Computed values

compound  symmetry  system  functional  remark  result
the reaction RuH(PF3)4* → Ru(PF3)4* + H* on Ru(0001)  -  -  harmonic transition-state theory on RPBE//rev-vdW-DF2  a bond is so stretched that an adsorbate may be little more than its pieces  log10 of the forward rate constant in s⁻¹ (200 °C) 11.5; log10 of the forward rate constant in s⁻¹ (300 °C) 11.8; log10 of the forward rate constant in s⁻¹ (400 °C) 12.0
the reaction CH3C(CH2)OH* → CH3C(CH)OH* + H* on Al/Cu-terminated η2-CuAl(001) (axes b < c < a)  -  -  r2SCAN+rVV10//rev-vdW-DF2  not checked against measurements  reaction energy (each species adsorbed separately) 0.61 eV
NbSi2  P6222  C40 structure, in tension along [2-1-10], other stresses relaxed  r²SCAN  -  volume change (at 15% tensile strain) 10.9 %; volume change (at 17.5% tensile strain) 12.5 %; volume change (at 20% tensile strain) 14.1 %; volume change (at 22.5% tensile strain) 15.7 %
the transition state of the gas-phase protolysis SiF2(NH2)2 + NH3 → SiF(NH2)3 + HF  -  singlet path  ωB97X-D3(BJ)  -  Si-F distance (breaking bond) 2.27 Å; Si-F Mayer bond order (breaking bond) 0.31; H-N distance (breaking bond) 1.22 Å; H-N Mayer bond order (breaking bond) 0.55; Si-N distance (forming bond) 1.82 Å; Si-N Mayer bond order (forming bond) 0.89
hydroxyl-terminated monoclinic-phase ZrO2(001) carrying 7.5 bridging OH groups per nm², after 5.6 OH groups per nm² were each replaced by one Cl  -  1.07 nm² surface cell  RPBE//r2SCAN+rVV10  -  shift of the vacuum level from the unmodified surface (against the potential deep in the slab) 0.99 eV
iridium monosilicide (IrSi)  Pnma  vacancy-assisted niobium migration, Ir-site species + V_Ir pair, cell setting b < a < c, chemical-potential range cut off by elemental precipitation or spontaneous vacancies, stability against other compounds not imposed  r²SCAN  this method missed its lab check; an upper bound; diffusion in real samples may be far faster  activation energy of diffusion with equilibrium vacancies (Ir-rich) 4.76 eV; activation energy of diffusion with equilibrium vacancies (Si-rich) 3.30 eV
adsorbate-free Rh(111) surface  -  ordered monolayer of the phosphonic acid C11H25O3P (R-PO(OH)2 → RPO3H* + ½ H2, R = undecyl), molecules packed at 3.22 per nm², 1 to a cell  rev-vdW-DF2  -  number of gauche bonds in the tails 0 per cell; mean number of bonds to the surface 2 per molecule; mean bond length from the molecule's O to the surface's Rh 2.12 Å
alpha-quartz silicon(IV) oxide  -  Ga_Si–Na_i, charge 0, atom: Na with 6 O at 2.16 to 2.69 Å, part of the defect  r²SCAN  -  Bader charge of Na (ground state) 0.87 e
amorphous In-Ga-Zn-O (In:Ga:Zn = 5:1:6)  -  In atom (bonded to 7 O at 2.20 to 2.52 Å), quenched, defect-free, sample ID 7  r2SCAN with semicore states  such values missed their lab check, which had only other elements; a learned potential made the glass  quadrupole coupling C_Q of ¹¹⁵In 152 MHz
surface reaction SiCl4(ad) → SiCl3(ad) + Cl(ad) on the Si termination of C54-TiSi2(111) in the presence of 13.2 preadsorbed F atoms per nm²  -  surface cell area 1.36 nm²  harmonic transition-state theory on rev-vdW-DF2  this method missed its lab check on clean surfaces' barriers; the surface itself rearranges; the layer rearranges into a lower form than its reference; the layer has a lower arrangement that the search missed; the barrier may be too high, as the path starts above the reactants' lowest state; counts from the reactant's rearranged layer; the top may be too high, as its layer is in a higher form than the reactant's; the search may have missed a lower arrangement of the layer; may include a further rebuilding of the surface; the layer is metastable; may be too fast, as any rise to the separated fragments isn't counted  log10 of the forward rate constant in s⁻¹ (200 °C) -17.7; log10 of the forward rate constant in s⁻¹ (300 °C) -12.5; log10 of the forward rate constant in s⁻¹ (400 °C) -8.9
4H-carborundum  -  P_C–P_Si, hexagonal C site plus cubic (k) Si site, M(q = +2) = 0 μ_B, M(q = +1) = 1 μ_B  r²SCAN  one charge is never the lowest (negative U); the pair isn't bound at some charges; such energies were too low in their lab check  vertical photoionization energy (electron release from charge +1) 1.29 eV; vertical emission energy if radiative (hole capture at charge +1) 1.31 eV
amorphous In-Zn oxide (In:Zn = 1:5)  -  Zn atom (neighbours O at 1.94, 2.02, 2.03 and 2.15 Å; nearest metal Zn at 2.84 Å; 2.38 Å from the defect) at interstitial H (charge +1; as a hydroxyl; nearest metals Zn at 2.2 Å, Zn at 2.4 Å, Zn at 2.6 Å, Zn at 2.7 Å and In at 2.8 Å)  LAK ΔSCF on r2SCAN geometries  not checked against measurements; a learned potential made the glass; without the cell's charged background, about 0.2 eV higher per unit of positive charge  core-level Zn 2p binding-energy shift (relative to its element's mean in the defect-free film) 0.46 eV
gaseous triaz  -  name: the neutral radical of the 1,3-diisopropyltriazenido ligand  binary-encounter-Bethe (BEB) theory on G0W0 levels//ωB97X-D3(BJ)  this method missed its lab check  peak total electron-impact ionization cross section 23.2 Å²
Rh_2/θ-TaN(0001) with 1 ML NH occupying the next N sites  -  -  PBEsol  an idealized termination; the same calculation in r2SCAN+rVV10 missed its lab check; reactions weren't searched for, so a lower one may exist  energy of a form that breaks surface bonds, relative to the lowest intact form -1.60 eV
O on N's site with added H near the interface of Si3N4 on the polar faces of GaN  -  1.4 Å from the Si3N4/Ga-face GaN(0001) interface (interface 1), on the GaN side  r²SCAN  one site in one model; not checked against measurements  binding energy (positive if bound) relative to a free H atom (Fermi level at the CBM of GaN) 2.12 eV
one Zr atom on free-standing monolayer 1H-MoSe2 with two neighbouring empty Se columns  -  -  HSE06+rVV10 on r2SCAN+rVV10 geometries  not checked against measurements; leaving the opening costs more; at its deepest site the atom has taken the place of one Mo, which it pushed off  barrier to pass through the sheet from its deepest site 0.83 eV
reaction AlH(CH3)2Cl* + TiCl3* → Ti(CH3)Cl3* + AlH(CH3)Cl* on the Al-terminated Al3Ti(110) surface  -  -  harmonic transition-state theory on optB88-vdW//rev-vdW-DF2  the same calculation in rev-vdW-DF2 missed its lab check on barriers; a lower path, on which other bonds change too, may exist  log10 of the forward rate constant in s⁻¹ (200 °C, per site at unit coverages) 3.3; log10 of the forward rate constant in s⁻¹ (300 °C, per site at unit coverages) 4.8; log10 of the forward rate constant in s⁻¹ (400 °C, per site at unit coverages) 5.9; log10 of the backward rate constant in s⁻¹ (300 °C, per site at unit coverages) 1.8
Si2Cl6 adsorbed on Si-terminated Mo3Si(110) precovered with 3.0 CO per nm²  -  1.35 nm² cell  optB88-vdW//rev-vdW-DF2  the same calculation in rev-vdW-DF2 missed its lab check on clean surfaces  adsorption energy (negative if bound) -0.85 eV
amorphous In-Ga-Zn-O (In:Ga:Zn = 5:1:3)  -  O atom (bonded to 3 In and 1 Zn; 3.38 Å from the defect) at an O vacancy holding one H (charge +1; as H on metal; the missing O was bonded to 2 In and 2 Zn; nearest metals Zn at 1.9 Å, Zn at 2.0 Å, In at 2.2 Å, In at 2.4 Å and Ga at 3.3 Å)  LAK on r2SCAN geometries  such values missed their lab check; a learned potential made the glass  quadrupole coupling C_Q of ¹⁷O 2.17 MHz
Ce-doped monoclinic HfO2 (P21/c) with 12.5% of cation sites substituted  -  on a (001) polar-phase template at -2% epitaxial strain, in its own energetically favored orientation, one Hf28Ce4O64 quasirandom configuration  PBEsol  not checked against measurements; the monoclinic phase is strongly distorted  mean static permittivity (at fixed strain) 20.5; static permittivity normal to the film (at fixed strain, with its long axis along the film's normal and its twofold axis in the film's plane) 18.6; mean optical permittivity 5.28; lowest principal static permittivity (at fixed strain) 18.3; middle principal static permittivity (at fixed strain) 19.1; highest principal static permittivity (at fixed strain) 24.0
W2C  P-31m  F trapped at a vacancy of W  r²SCAN  not checked against measurements  log10 of the vacancies per host atom needed to trap half of the F (100 °C) -26.3; log10 of the vacancies per host atom needed to trap half of the F (400 °C) -14.6; log10 of the vacancies per host atom needed to trap half of the F (800 °C) -9.2
polar orthorhombic (Pca21) ZrO2 with uncompensated vacancies on 1.56% of the O sites  -  (001) film at -2% biaxial strain, Zr32O63 cell, uniform polarization reversal with the polar and spacer layers swapping roles  HSE06 on r2SCAN+rVV10 geometries  -  computed band gap (at the transition state) 2.27 eV
amorphous In-Ga-Zn-O (In:Ga:Zn = 3:1:1)  -  O atom (bonded to 1 In, 1 Ga and 1 Zn; 3.49 Å from the defect) at an O vacancy with one H 3.6 Å away (charge -1; as H on metal; the missing O was bonded to 3 In; the metals nearest to the vacant site are Ga at 1.7 Å, In at 1.7 Å, In at 2.3 Å, In at 3.1 Å and In at 3.1 Å)  HSE06 on r2SCAN geometries  such values missed their lab check; a learned potential made the glass; it may ionize in a larger cell; metals trap two of the electrons, and in HSE06 such forms are almost never as stable as charge +1  quadrupole coupling C_Q of ¹⁷O 5.48 MHz
amorphous In-Zn-O with In:Zn = 2:1  -  O atom (bonded to 3 In and 1 Zn; 3.08 Å from the defect) at an O vacancy (charge 0; the missing O was bonded to 1 In and 2 Zn; nearest metals Zn at 1.7 Å, In at 1.8 Å, Zn at 2.4 Å, In at 3.5 Å and In at 3.5 Å)  r²SCAN  not checked against measurements; a learned potential made the glass; includes a lasting rearrangement of the glass; with the core hole its sign may differ  initial-state O 1s binding-energy shift (relative to its element's mean in the defect-free film) 0.06 eV; initial-state O 1s binding-energy shift (relative to the same atom without the defect) -0.17 eV